[HSE06] low quartz (SiO2), nitrogen–nitrogen complex (N(O)–N(O)), charge +1, spin 1/2, about C1 symmetry, nucleus: O with 2 Si at 1.60 to 1.62 Å, 2.74 Å from the atom with the most spin: ¹⁷O principal hyperfine coupling constant (smallest in magnitude) = -0.03 MHz, ¹⁷O HFC principal value Aii (second largest in magnitude) = -0.10 MHz, ¹⁷O principal hyperfine coupling constant (largest in magnitude) = -11.7 MHz, A_iso^core(¹⁷O) = 2.95 MHz